Calculated properties

At the r2SCAN meta-GGA level, tetragonal Ti₅Co₂Pd₁₃ (P4/m) shows a heat of formation of -0.56 eV per atom.

According to r2SCAN meta-GGA, Cr6Ru (I4/mmm) has a calculated VBM–CBM gap of 0.00 eV.

According to r²SCAN+DMFT at 600 K with a fixed double counting, paramagnetic, orthorhombic La₃Ru (Pnma) has a paramagnetic DMFT band gap of 0.0 eV, a m*/m_band (DMFT) of 1.02, a γ_DMFT per f.u. of 10.7 mJ/(mol K²), a largest equal-time local moment along one axis in DMFT of 1.47 Bohr magnetons and a largest long-lived local moment of the paramagnet along a single axis from dynamical mean-field theory of 0.06 Bohr magnetons.

At the r2SCAN meta-GGA level, monoclinic BaFeSbSe₄ (P2₁/c) shows a largest atom-resolved magnetic moment of 3.47 Bohr magnetons, a magnetization of 0.00 T and an energy by which FM order is favored over the best competing order of -120.2 meV per magnetic atom.

At the r²SCAN+rVV10 level, monoclinic RuPS₃ (C2/m) shows a calculated VBM–CBM gap of 0.40 eV.

At the r²SCAN+rVV10 level, Bi4As2S3 (C2/m) shows a net magnetization of 0.00 μ_B/atom.

According to r2SCAN meta-GGA, tetragonal CoPd₅ZnS₂ (I4̄m2) has a largest atom-resolved magnetic moment of 1.74 Bohr magnetons, a magnetization of 0.00 T, a magnitude of the spin polarization at the Fermi level of 0.00 % and an energy by which FM order is favored over the best competing order of -84 meV per magnetic atom.

At the r²SCAN+U level, monoclinic BaLa₂MnO₆ (C2/m) shows a heat of formation of -3.00 eV per atom.

According to r2SCAN meta-GGA, Li5CuO3 (P3m1) has a bulk modulus of 92 GPa.

According to r²SCAN+U, rhombohedral Mg₇MnV₆O₁₄ (R3̄) has a spin-spiral energy gain over the lowest collinear state of 8.6 meV per magnetic atom, a spin-spiral rotation angle per unit length of 315 ° per nm, a spin-spiral period of 11 Å and an angle away from parallel or antiparallel alignment for the spiral's nearest rotating spins of 82 degrees.

According to r2SCAN meta-GGA, orthorhombic Ba₃Cu₂O₅ (Cmcm) has a mean atomic volume of 16.9 Å³ per atom.

At the r2SCAN meta-GGA level, SrTeF6 (P21/c) shows a net magnetization of 0.00 μ_B/atom.

According to r2SCAN meta-GGA, cubic SrCaRuH₆ (F4̄3m) has a heat of formation of -0.69 eV per atom.

According to r2SCAN meta-GGA, CsTi3Te3 (P63/m) has a mean atomic volume of 32.1 Å³ per atom.

According to r2SCAN meta-GGA, orthorhombic Sc₂GaN₃ (Pmn2₁) has a heat of formation of -1.62 eV per atom.

According to r2SCAN meta-GGA, LaVO4 (Cmcm) has a crystal density of 4.68 g cm⁻³ and an atomization energy per atom of 6.58 eV per atom.